Simulation summary

At the LDA level, sodium oxide (Na2O) (space group #194) (remark: doubtful: it includes the strain energy of another functional's geometry) shows a structural energy difference relative to the R-3m form of 85.75 meV/atom.

At the RPA@r²SCAN level, HfSTe (space group #10) shows a structural energy difference relative to the R-3m form of -2.54 meV/atom.

According to OFR2, BaRh2Sn (space group P63/mmc) (remark: doubtful: it includes the strain energy of another functional's geometry) has a structural energy difference relative to the R-3m form of 4.76 meV/atom.

At the HSE06+D3(BJ) level, bcc phosphorus (remark: doubtful: it includes the strain energy of another functional's geometry) shows a structural energy difference relative to the R-3m form of 692.1 meV/atom.

According to RPA@r²SCAN, nickel ditelluride (NiTe2) (space group #194) has a structural energy difference relative to the R-3m form of 78.68 meV/atom.

According to r²SCAN+rVV10, CdCl2Mg (space group #194) has a structural energy difference relative to the R-3m form of 0.03 meV/atom.

According to PET-OMAD-S (machine-learned potential), silver bismuth telluride (AgBiTe2) (space group #123) has a structural energy difference relative to the R-3m form of 98.41 meV/atom.